First-principles data

Crystal	Symmetry	Theory	Remark	Result
hexagonal DyLiGe	P-62m, No. 189	r²SCAN with spin–orbit coupling	The undoped crystal's own electrons and holes change the coefficient by 10 μV/K or more up to 10²⁰ per cm³ at 300 K, up to 10²⁰ at 600 K and up to 10²¹ at 900 K, and the second set's often at heavier doping and lower temperature too. Those values, of which some even have their sign reversed, hang on the overlap, and on giving electrons and holes the same relaxation time. r2SCAN can close a real gap. In the DFT code and without spin-orbit coupling, HSE06 gives these bands no gap	intrinsic Seebeck coefficient at 300 K with DOS scattering -69 uV/K; intrinsic Seebeck coefficient at 600 K with DOS scattering -62 uV/K; intrinsic Seebeck coefficient at 900 K with DOS scattering -54 uV/K
tetragonal YbClF	P4/nmm, No. 129	r²SCAN with spin–orbit coupling	The undoped crystal's own electrons and holes change the coefficient by 10 μV/K or more up to 10¹⁹ per cm³ at 300 K, up to 10²¹ at 600 K and up to 10²¹ at 900 K, and the second set's often at heavier doping and lower temperature too. Those values, of which some even have their sign reversed, hang on the gap, and on giving electrons and holes the same relaxation time. r2SCAN usually makes a gap too narrow. HSE06 gives these bands a gap of 2.61 eV; The holes are so heavy that they may hop rather than move in bands, which the calculation assumes	intrinsic Seebeck coefficient at 600 K with DOS scattering -289 uV/K; intrinsic Seebeck coefficient at 900 K with DOS scattering -181 uV/K